Simulation summary

PBE0 predicts that a nearest-neighbor Ca_Y–V_Y pair in bixbyite yttria has an Eb (Ca_Y⁻¹ + V_Y⁻² → (Ca_Y-V_Y)⁻³, energy released on pairing) of -0.27 eV. HSE06 predicts that a nearest-neighbor Ca_Hf–Ti_Hf pair in baddeleyite-type hafnia (remark: the host may rearrange around Ca_Hf–Ti_Hf(+2); the host may rearrange around Ca_Hf(0)) has an Eb (Ca_Hf⁰ + Ti_Hf⁺¹ + h⁺ → (Ca_Hf-Ti_Hf)⁺², energy released on pairing) of 0.68 eV.